First-principles data

r2SCAN gives Zr3Ti2Cu3 in Immm a resistivity times mean free path along worst axis of 28.1 ×10⁻¹⁶ Ω m² and a spin polarisation of current of -26 %.

r2SCAN gives Zr2AgGe2 in P4/mbm an electrons per atom (filled shells, Zr 4d) of 3.2, a band centre from the Fermi level (filled shells, Zr 4d) of -2.49 eV, an electrons per atom (filled shells, Ag 4d) of 9.7, a band centre from the Fermi level (filled shells, Ag 4d) of -5.55 eV, an electrons per atom (filled shells, Ge 4s) of 1.3 and a band centre from the Fermi level (filled shells, Ge 4s) of -9.68 eV.

r2SCAN predicts that FeRhS4 in P21/c has a plasma frequency of 2.59 eV, a rms Fermi velocity of 2.86 ×10⁵ m/s, a resistivity times mean free path of 22.0 ×10⁻¹⁶ Ω m², a lowest plasma frequency of 2.43 eV, a highest plasma frequency of 2.72 eV and a resistivity times mean free path along best axis of 20.6 ×10⁻¹⁶ Ω m².

r2SCAN gives ScCo4Sn in F-43m a reflectance (450 nm) of 58 %, a reflectance (550 nm) of 63 %, a reflectance (633 nm) of 68 % and a reflectance (650 nm) of 68 %.